DFT results

Formula & Symmetry & System & Functional & Remark & Result \\
\hline
trigonal PtRu4 & P-3m1 & -2% (0001) biaxial strain & r2SCAN & - & average volume per atom 14 Å^3/atom \\
orthorhombic PdCoFe2 & Cmcm & - & PBEsol & - & unit-cell parameter a 5.768 Å; lattice parameter b 8.328 Å; c lattice constant 4.038 Å; theoretical density 9.488 g/cm^3; mean nearest-neighbour (NN) spacing 2.429 Å \\
Ba2TiPbO6 & P4/mmm & - & revPBE & doubtful: it includes the strain energy of another functional's geometry & E_form -2.3 eV per atom \\
Sn2PtS5Se & Cm & - & PBE+D3(BJ) & - & E_form -0.5 eV per atom \\